First-principles data

compound  symmetry  system  functional  remark  result
B3 magnesium telluride  -  temperature: 300, mass of: Mg, mass: 40.0  Boltzmann equation in r2SCAN, with Mg's mass set to 40  -  mean lattice thermal conductivity at 300 K by the Boltzmann equation in r2SCAN, with one element's mass changed 14.38 W/(m K); lattice thermal conductivity in its best direction at 300 K by the Boltzmann equation in r2SCAN, with one element's mass changed 14.38 W/(m K); lattice thermal conductivity in its worst direction at 300 K by the Boltzmann equation in r2SCAN, with one element's mass changed 14.38 W/(m K); ratio of the best direction's lattice thermal conductivity to the worst's at 300 K by the Boltzmann equation in r2SCAN, with one element's mass changed 1.00; mean lattice thermal conductivity with one isotope of each element at 300 K by the Boltzmann equation in r2SCAN, with one element's mass changed 15.23 W/(m K); mean width of the phonons, as a share of their frequency, at 300 K by the Boltzmann equation in r2SCAN, with one element's mass changed 0.74 %
lanthanum rhodium palladium germanide LaRhPdGe2  P4/nmm  -  PBEsol with the coupling to phonons  -  Sommerfeld coefficient γ 12.57 mJ/(mol K²)
intermetallic Sc2Fe3Al  R-3m  (0001) surface plane  r2SCAN  -  surface energy 1.9 J/m²
intermetallic SmZrSn  I4/mmm  -  r2SCAN  4f moments left out  largest atomic moment 0.69 μB; magnetisation 0.24 T; size of the spin polarisation at Fermi level 23 %; lead of parallel spins over the best other order 65 meV per magnetic atom
tin telluride Sn5Te6  C2/m  -  the Boltzmann equation for a metal (on r2SCAN's electron-phonon coupling, with PBEsol's spin-orbit correction)  -  mean free path of electrons at 300 K in r2SCAN, with any correction for spin-orbit coupling 3.1 nm; phonon-limited resistivity at 300 K in r2SCAN, with any correction for spin-orbit coupling 142.70 μΩ cm; resistivity at 300 K of a square wire 8 nm wide in r2SCAN, with any correction for spin-orbit coupling 177.1 μΩ cm; Drude lifetime of the electrons at 300 K 5.85 fs; ratio of the highest to the lowest resistivity by direction in r2SCAN, with any correction for spin-orbit coupling 1.18; phonon-limited resistivity at 300 K along the best direction in r2SCAN, with any correction for spin-orbit coupling 132.40 μΩ cm
indium gallium aluminum oxide InGa2AlO6  Pna2_1  -  r2SCAN  -  density 5.87 g/cm³; energy above competing phases 44 meV/atom; cohesive energy 5.16 eV/atom
potassium barium bismuth oxide KBa4Bi3O  I4/mcm  -  r2SCAN  -  magnetic moment 0.0 μB per atom
intermetallic TiV3  P4/nmm  (001) surface plane  r2SCAN  -  surface energy 1.4 J/m²